free-standing (111) slab of polar orthorhombic (Pca21) ZrO2 with 5 cation layers, polar c axis, coverage of 2 H2O per 46 Å² on each face
functional: r²SCAN on r²SCAN+rVV10 geometries
remark: the same calculation in r2SCAN+rVV10 missed its lab check; includes the effect of the field from its faces' net charge; it may have no barrier to the lower form; only metastable
total-energy change on adsorption per H2O added to the pristine slab (negative if stabilizing): -1.328 eV

alpha-GeSe (Pnma), In incorporated on the Ge sublattice (In_Ge), chemical potentials referenced to the elemental phases
functional: r²SCAN+rVV10 with HSE06 band edges
remark: not checked against measurements
formation energy (EF = Eg/2): -0.39 eV
defect charge state q (EF at midgap): -1 e

HfSiO4 (I4_1/amd), Hf vacancy (V_Hf), charge -3, spin 1/2, about Cs symmetry, nucleus: Si with 4 O at 1.58 to 1.66 Å, 3.24 Å from the atom with the most spin
functional: HSE06
remark: this charge is never the stable one; the isotropic part lacks core polarization
²⁹Si principal hyperfine coupling constant (smallest in magnitude): 0.03 MHz
²⁹Si principal hyperfine coupling constant (intermediate in magnitude): 1.03 MHz
largest-magnitude principal component of A(²⁹Si): 1.13 MHz

dissociation of RhF2Cl into RhFCl and F in the gas phase
functional: ωB97M-V//ωB97X-D3(BJ)
remark: not checked against measurements
bond dissociation energy D_0: 2.74 eV

an adlayer of atomic W on W(110), 1.14 nm² cell
functional: rev-vdW-DF2
remark: a forced packing, past saturation
work function Φ at 15.8 nm⁻²: 4.93 eV
adsorbate Bader charge, averaged over the adlayer, at 15.8 adsorbates/nm²: -0.08 e

amorphous TiO2 with 4.1 OH/nm², reaction O-[C3H9Si]* + Ru(EtCp)2 → O-Ru(EtCp)* + [C3H9Si]EtCp (Ru(EtCp)2 = bis(ethylcyclopentadienyl)ruthenium) at a full inhibitor layer of (dimethylamino)trimethylsilane (bound by SiMe3(NMe2) + H* → SiC3H9* + C2H7N; 3.4 per nm²), less one molecule per cell,, surface cell area 1.46 nm²
functional: r²SCAN+rVV10
remark: not checked against measurements; one patch of a glass that a learned potential made
energy of the transition state with respect to the separated reactants: 3.11 eV
activation barrier from the adsorbed state: 4.07 eV
ΔE_rxn (separated reactants → adsorbed products): 2.22 eV
reaction energy from the separated reactants to the separated products: 2.66 eV

amorphous ternary oxide containing indium and gallium in a mole ratio of 1 to 1, Ga atom (neighbours O at 1.83, 1.84, 1.87 and 1.90 Å; H at 1.92 Å; nearest metal Ga at 3.06 Å; 1.92 Å from the defect) at interstitial H (charge 0; as H on metal; nearest metals Ga at 1.9 Å, Ga at 2.5 Å, In at 2.7 Å, Ga at 2.7 Å and In at 2.7 Å)
functional: HSE06 on r²SCAN geometries
remark: a learned potential made the glass; this method's Ga and In couplings were 30 to 70% too small in two measured radicals; the isotropic part lacks core polarization; this form is never the stable one in HSE06
Ga-69 isotropic HFCC: -186 MHz
smallest-magnitude principal value of the ⁶⁹Ga hyperfine tensor: -168 MHz
⁶⁹Ga hyperfine tensor eigenvalue of second-largest magnitude: -193 MHz
principal ⁶⁹Ga HFCC (largest in magnitude): -197 MHz

amorphous InGaZnO4, In atom (bonded to 5 O; 3.88 Å from the defect) at an O vacancy (charge +2; the missing O was bonded to 2 Ga and 1 Zn; nearest metals Zn at 1.8 Å, Ga at 2.2 Å, Ga at 2.3 Å, Zn at 2.9 Å and Zn at 3.4 Å)
functional: HSE06 on r²SCAN geometries
remark: such values missed their lab check, which had only other elements; a learned potential made the glass
¹¹⁵In NQCC (C_Q): -161 MHz

loss of one H atom from adsorbed Ti(NH2)I to the N/Ti-terminated TiN(100) surface, leaving Ti(NH)I* and H*
functional: r²SCAN+rVV10//rev-vdW-DF2
remark: the same calculation in rev-vdW-DF2 missed its lab check; the barrier may be too low, as DFT didn't follow the whole path
barrier height from the adsorbed reactant to the transition state: 0.83 eV

gaseous ZnEt(OSiH3), name: ethyl(siloxo)zinc
functional: ωB97M-V//ωB97X-D3(BJ)
Zn(4s) character of the attached electron's orbital at the anion's equilibrium geometry: 43 %
C(2p) character of the attached electron's orbital at the anion's equilibrium geometry: 13 %
C(2s) character of the attached electron's orbital at the anion's equilibrium geometry: 5 %
O(2p) character of the attached electron's orbital at the anion's equilibrium geometry: 5 %
fraction of the excess-electron orbital not spanned by the occupied free-atom shells at the anion equilibrium geometry: 28 %
√⟨r²⟩ of the excess-electron orbital at the anion's equilibrium structure: 2.3 angstrom

Al2O3 on (0001)-oriented Al0.25Ga0.75N, O atom (bonded to 3 Al at 1.72 to 1.93 Å; 3.0 Å from the defect's centre; 5.4 Å into the amorphous Al2O3 from the interface at the Ga face (0001) of Al0.25Ga0.75N) at an O vacancy (charge +2; 4.8 Å into the amorphous Al2O3 from the interface at the Ga face (0001) of Al0.25Ga0.75N) in a stack
functional: HSE06
remark: one small model of the interface; the glass has partly ordered; includes a wider rearrangement of the stack
oxygen partial atomic charge (IAO scheme, ground state): -0.88 e

intermetallic Al3Sc (Pm-3m), Zn incorporated on the Al sublattice (Zn_Al), Δμi ≤ 0 and vacancy E_f ≥ 0 as the only bounds on the rich limits, no limits from other compounds
functional: r2SCAN
remark: not checked against measurements
solution energy of Zn under Al-rich conditions, relative to bulk Zn: 0.04 eV
solution energy of Zn under Sc-rich conditions, relative to bulk Zn: -0.62 eV

amorphous In-Ga-Zn-O (In:Ga:Zn = 2:1:2), Zn atom (neighbours O at 1.95, 1.98, 2.04 and 2.09 Å; nearest metal Zn at 2.92 Å; 3.44 Å from the defect) at an O vacancy holding one H (charge 0; as H on metal; the missing O was bonded to 1 In, 1 Ga and 1 Zn; nearest metals Ga at 1.8 Å, Zn at 1.9 Å, In at 2.7 Å, Zn at 3.0 Å and Zn at 3.3 Å)
functional: HSE06 on r²SCAN geometries
remark: not checked against measurements; a learned potential made the glass; it may ionize in a larger cell; the isotropic part lacks core polarization; this form is never the stable one in HSE06
isotropic ⁶⁷Zn hyperfine coupling constant: 24.8 MHz
⁶⁷Zn hyperfine coupling Axx (smallest-magnitude principal value): 23.4 MHz
intermediate-magnitude principal value of the ⁶⁷Zn hyperfine tensor: 24.1 MHz
largest-magnitude principal value of the ⁶⁷Zn hyperfine tensor: 26.9 MHz

reaction tmm* → CH2C(CH)CH2* + H* on Ru(10-15), tmm: trimethylenemethane
functional: r²SCAN+rVV10//rev-vdW-DF2
remark: the same calculation in rev-vdW-DF2 missed its lab check
barrier height from the adsorbed reactant to the transition state: 0.61 eV

3C-SiC (F-43m), Ru on Si's site, neutral, 1e20 defects/cm³, 300 K, relaxation-time approximation
functional: PBEsol (partly with r²SCAN force constants) + T-matrix and Boltzmann transport
remark: the same calculation in r2SCAN missed its lab check; may not be converged in the phonon mesh; from a small supercell, whose images affect the defect strongly
vibrational frequency below which modes carry 50% of the phonon heat flux: 2.9 THz
phonon mean free path at 50% cumulative thermal conductivity: 410 nm

the reaction SiH4* + I* → SiH3* + HI* on Mo(110)
functional: RPBE//rev-vdW-DF2
remark: not checked against measurements
energy of reaction with all species adsorbed separately: 2.01 eV

VSi2 (P6222), free-standing 0.65 nm diameter [2-1-10] nanowire, 12 atoms per repeat, as V4Si8
functional: r2SCAN
remark: partly reconstructed from the ideal cut; magnetic here, unlike the bulk, perhaps spuriously; functionals differ widely on its moments
Fermi-level DOS per atom: 0.221 states/(eV atom)

the aqueous equilibrium [Co(C2H5O7P2)(H2O)4]⁻ ⇌ [Co(C2H4O7P2)(H2O)4]²⁻ + H⁺, ligand, in any protonation state: 1-hydroxyethane-1,1-diphosphonate
functional: PBE0-D3(BJ)/SMD//B3LYP-D4 with no outer waters and a literature proton hydration energy
remark: the same calculation in ωB97M-V/SMD missed its lab check; the method's mean absolute error on like measurements is 4.1 log units
pK_a at 25 °C: 11.8

ZrO2:Sc (6.25 cat%) in the monoclinic P21/c phase with compensating V_O on 1.56% of sites, epitaxially strained to the (111) plane of the polar phase at -1% biaxial strain, in its own lowest-energy orientation, single Zr30Sc2O63 SQS
functional: r²SCAN+rVV10
remark: not checked against measurements; the monoclinic phase is strongly distorted
total energy difference with respect to the Pca2_1 ferroelectric film: 24.7 meV per formula unit

regular Si-Si bond + H near the SiO2/Si(001) interface (model 3), located in Si, interface 1 at a distance of 1.6 Å
functional: HSE06
remark: one site in one model; the passivant doesn't stay bonded at the defect; the defect moves or rebonds away from this site
total spin magnetisation in charge state 0: 1 Bohr magnetons
length of the shortest bond formed by the H atom, with Si, charge state 0: 1.46 angstrom
partial charge of the hydrogen atom from intrinsic atomic orbitals, charge state 0: -0.22 e
Hirshfeld spin population of the most spin-polarized atom, Si, charge state 0: 0.53 Bohr magnetons

gaseous Mo(NH2NH)(OH)Cl4
functional: ωB97X-D3(BJ)
molecular dipole moment: 4.06 D

two-atom system of uncharged As and La in free space, collision: head-on, energy: CM frame, electronic state: lowest found
functional: scalar-relativistic Hartree-Fock
remark: not checked against measurements
turning-point distance for a collision energy of 1 eV: 2.147 angstrom
turning-point distance for a collision energy of 3 eV: 2.018 angstrom
turning-point distance for a collision energy of 10 eV: 1.787 angstrom
turning-point distance for a collision energy of 30 eV: 1.526 angstrom
turning-point distance for a collision energy of 100 eV: 1.210 angstrom
turning-point distance for a collision energy of 300 eV: 0.928 angstrom

the reaction CHCHC* → C2H2* + C* on Al-terminated θ-CuAl2(001)
functional: optB88-vdW//rev-vdW-DF2
remark: the same calculation in rev-vdW-DF2 missed its lab check
barrier height from the adsorbed reactant to the transition state: 1.17 eV

the reaction Rh(CH3NC(CH3)NCH2)* → Rh* + CH3NC(CH3)NCH2* on Rh(111)
functional: harmonic transition-state theory on rev-vdW-DF2
remark: this method missed its lab check on barriers
log₁₀ of the forward rate constant kf (s⁻¹) at 200 °C: 10.0
log₁₀ of the forward rate constant kf (s⁻¹) at 300 °C: 10.6
log₁₀ of the forward rate constant kf (s⁻¹) at 400 °C: 11.0
log10 of the backward rate constant in site⁻¹ s⁻¹ at 300 °C and unit coverages: 9.8

cobalt silicide (CoSi) (P2_13), Pd incorporated on the Co sublattice (Pd_Co)
functional: LAK + defect scattering theory
remark: not checked against measurements; only the initial slope, as a whole at.% may add far less; may not be converged with the cell's size
residual resistivity increase per at.% of defects, dilute limit: 74.5 μΩ cm per at.%

the gas-phase dissociative ionization e⁻ + CHFClI → CFClI + H⁺ + 2 e⁻
functional: PBE0-D3(BJ)//ωB97X-D3(BJ)
0 K thermochemical threshold energy: 17.51 eV

diamond cubic Si (Fd-3m), Cu on Si's site, charge 0, spin 1/2, about Cs symmetry, nucleus: Cu with 4 Si at 2.28 to 2.37 Å, part of the defect, 2.37 Å from the atom with the most spin
functional: PBEsol on HSE06 geometries
remark: transition-metal guests' couplings missed their lab check; not the lowest state that a search found; not HSE06's ground state; a mean over unlike nuclei or directions; may be spin-contaminated; sensitive to the k-mesh; rough, as it's sensitive to the k-mesh; the orbital term is left out, and may be large
anisotropic part (A∥ − A_iso)/2 of the ⁶³Cu hyperfine interaction: -36.8 MHz

Si0.5Ge0.5(100)-(2×1) slab with every dimer atom bonded to a single H, etch step (*Si)GeF3 + HF(g) + H2O(g) → *SiH + GeF4(g) + H2O(g) (HF breaking the last Ge-Si back bond, with H2O as the proton's relay; once the site has reacted with 2 HF), initial bond lengths at one Ge site: Ge–F 1.72, 1.74, 1.74 Å, Ge–Si 2.39 Å, cell area 1.22 nm²
functional: ωB97M-V//r²SCAN+rVV10
remark: not checked against measurements; one random arrangement of the alloy
initial-state coadsorption energy E_coads for both molecules (negative values indicate binding): -0.80 eV
reaction energy from the separated reactants to the separated products: 0.28 eV
ΔE_rxn (separated reactants → adsorbed products, before desorption): 0.33 eV
energy required to desorb both product molecules into the gas phase: -0.05 eV

amorphous form of Ga2O3, O atom (bonded to 4 Ga; 3.08 Å from the defect) at an O vacancy holding one H (charge +1; as H on metal; the missing O was bonded to 3 Ga; nearest metals Ga at 1.7 Å, Ga at 2.0 Å, Ga at 2.0 Å, Ga at 2.9 Å and Ga at 3.1 Å)
functional: HSE06 on r²SCAN geometries
remark: such values missed their lab check; a learned potential made the glass; the sign means little, as η is near 1
oxygen-17 quadrupolar coupling C_Q: 2.38 MHz

process TiH2Cl(g) + e⁻ → TiH2(g) + Cl⁺(g) + 2e⁻
functional: r²SCAN-D4//ωB97X-D3(BJ)
remark: not checked against measurements
0 K thermochemical threshold energy: 17.83 eV

hydroxylated α-Al2O3(0001) with a bridging OH density of 15.3 nm⁻², band of the O-H stretch of OH bonded to two Al (the higher in wavenumber of 2 such; 2 modes per cell) at the reacting site before the step O-H* + O-HfCl3* → (O)2HfCl2* + HCl (earlier: HfCl4 binds at O-H and loses Cl as HCl), 1.4 nm² surface cell
functional: rev-vdW-DF2
d_avg of the bonds involved in the stretching mode: 0.969 angstrom

tBuNH2 adsorbed on bare Ir(111), not dissociated, surface concentration 0.98E14 cm-2
functional: vdW-DF2
length of the shortest adsorbate-to-surface N-Ir bond: 2.29 angstrom